Simulation summary

[HSE06-D3(BJ)//r2SCAN+rVV10] α-cristobalite SiO2(101) with 4.9 NH2 per nm², etch step (*O)SiF3 + HCl(g) → *OH + SiClF3(g) (HCl breaking the last Si-O back bond; once the site has reacted with 2 HF), in-plane cell area of 1.63 nm² (remark: the surface is metastable, as it has a lower form): calculated energy gap E_g of the thin slab with its surface states prior to the reaction = 6.13 eV, energy of the highest occupied state of the initial slab, referenced to vacuum = -6.96 eV, vacuum-aligned LUMO level of the starting slab = -0.83 eV, calculated band gap of the thin slab at the transition state, including surface states = 6.18 eV, calculated thin-slab band gap including surface states after the reaction step and removal of any gaseous product = 6.06 eV, vacuum-referenced energy of the slab's highest occupied state after reaction and desorption of any volatile product = -6.80 eV